{"compound": "CuGa₃As₂Se₂", "space_group": "#115", "system": "at 1.5 GPa", "method": "HSE06", "minimum optical phonon frequency ω_min at the Γ point (imaginary modes negative) [cm-1]": 57.61}
{"compound": "HfSnTe₄", "space_group": "#156", "method": "r2SCAN+D3(BJ)", "minimum optical phonon frequency ω_min at the Γ point (imaginary modes negative) [cm-1]": 15.76}
{"compound": "SrO₂", "space_group": "#63", "method": "LDA+SOC", "minimum optical phonon frequency ω_min at the Γ point (imaginary modes negative) [cm-1]": 115.3}
{"compound": "SrAgZnGa", "space_group": "#160", "method": "PET-OMat-S (machine-learned potential)", "minimum optical phonon frequency ω_min at the Γ point (imaginary modes negative) [cm-1]": 61.95}
{"compound": "Fe2Zn2Ge", "space_group": "P-3m1", "method": "HSEsol", "minimum optical phonon frequency ω_min at the Γ point (imaginary modes negative) [cm-1]": 25.45}
{"compound": "CdMg4S4Se", "space_group": "I-4m2", "method": "PBEsol", "minimum optical phonon frequency ω_min at the Γ point (imaginary modes negative) [cm-1]": 50.34, "⟨ε_∞⟩": 4.624, "mean long-wavelength refractive index": 2.150, "n_e − n_o": -0.011}
{"compound": "PtSe", "space_group": "R3m", "method": "PBEsol", "minimum optical phonon frequency ω_min at the Γ point (imaginary modes negative) [cm-1]": 79.65}
{"compound": "B₄PAs₂Sb", "space_group": "#25", "method": "r²SCAN", "minimum optical phonon frequency ω_min at the Γ point (imaginary modes negative) [cm-1]": 125.8, "average κ_L at 300 K [W/m·K]": 215.4, "directionally averaged lattice thermal conductivity at 300 K without isotope scattering [W/m·K]": 255.2}
{"compound": "La₄Sb₂S₃", "space_group": "#164", "method": "HSE06+D3(BJ)", "minimum optical phonon frequency ω_min at the Γ point (imaginary modes negative) [cm-1]": 32.98}
{"compound": "Li₂GeMoN₄", "space_group": "#82", "method": "MACE-MPA-0 (machine-learned potential)", "minimum optical phonon frequency ω_min at the Γ point (imaginary modes negative) [cm-1]": 194.4}
{"compound": "MgLaRh₄", "space_group": "#216", "method": "PBEsol", "minimum optical phonon frequency ω_min at the Γ point (imaginary modes negative) [cm-1]": 49.33, "λ": 0.707, "conduction-electron mean free path at 300 K [nm]": 2.415}
{"compound": "La₂TlO₄F", "space_group": "#12", "method": "PBEsol", "minimum optical phonon frequency ω_min at the Γ point (imaginary modes negative) [cm-1]": 55.35, "⟨ε_∞⟩": 5.540, "mean long-wavelength refractive index": 2.354}
{"compound": "BaIn2", "space_group": "Imma", "system": "+1.5% biaxial strain in the (001) plane, other dimensions held", "method": "PBEsol", "minimum optical phonon frequency ω_min at the Γ point (imaginary modes negative) [cm-1]": 56.21}
{"compound": "Sc₂ZnAl", "space_group": "#123", "method": "r²SCAN", "minimum optical phonon frequency ω_min at the Γ point (imaginary modes negative) [cm-1]": 151.5}
{"compound": "wurtzite BP", "system": "+2.25% biaxial strain in the (11-20) plane", "method": "LDA", "minimum optical phonon frequency ω_min at the Γ point (imaginary modes negative) [cm-1]": 216.8}
{"compound": "Al₄PAs₂Sb", "space_group": "#160", "system": "at 1.5 GPa", "method": "PBEsol", "minimum optical phonon frequency ω_min at the Γ point (imaginary modes negative) [cm-1]": 45.36, "average κ_L at 300 K [W/m·K]": 24.16, "κ_L perpendicular to c at 300 K [W/m·K]": 29.11, "directionally averaged lattice thermal conductivity at 300 K without isotope scattering [W/m·K]": 24.33}
{"compound": "CuIn₃Sb₂S₂", "space_group": "#115", "method": "r²SCAN", "remark": "doubtful", "minimum optical phonon frequency ω_min at the Γ point (imaginary modes negative) [cm-1]": 31.75}
{"compound": "Al₃PAsSb", "space_group": "#156", "system": "+2.4% biaxial strain in the (11-20) plane", "method": "PBEsol", "minimum optical phonon frequency ω_min at the Γ point (imaginary modes negative) [cm-1]": 53.74, "average κ_L at 300 K [W/m·K]": 25.48, "κ_L perpendicular to c at 300 K [W/m·K]": 29.51, "κ_L along the c axis at 300 K [W/m·K]": 17.43, "directionally averaged lattice thermal conductivity at 300 K without isotope scattering [W/m·K]": 25.85}
{"compound": "ScPd6Sb", "space_group": "P4/mmm", "method": "PBEsol", "minimum optical phonon frequency ω_min at the Γ point (imaginary modes negative) [cm-1]": 54.98, "ρ_ph(300 K) in the ab plane [uOhm cm]": 24.85, "phonon-limited resistivity along the c axis at 300 K [uOhm cm]": 29.49, "λ": 0.236, "conduction-electron mean free path at 300 K [nm]": 10.87}
{"compound": "InZn2", "space_group": "R-3m", "method": "PBEsol", "minimum optical phonon frequency ω_min at the Γ point (imaginary modes negative) [cm-1]": 113.6}
{"compound": "YRuAl", "space_group": "P-62m", "method": "PET-OMAD-S (machine-learned potential)", "minimum optical phonon frequency ω_min at the Γ point (imaginary modes negative) [cm-1]": 110.2}
{"compound": "Ru₄PtAl₅", "space_group": "#123", "method": "MACE-MPA-0 (machine-learned potential)", "minimum optical phonon frequency ω_min at the Γ point (imaginary modes negative) [cm-1]": 66.51}
{"compound": "SrF2", "space_group": "Pnma", "method": "LDA", "minimum optical phonon frequency ω_min at the Γ point (imaginary modes negative) [cm-1]": 61.93}
{"compound": "8H-ZnS", "system": "-3.6% biaxial strain in the (10-10) plane", "method": "PBEsol", "minimum optical phonon frequency ω_min at the Γ point (imaginary modes negative) [cm-1]": 30.41}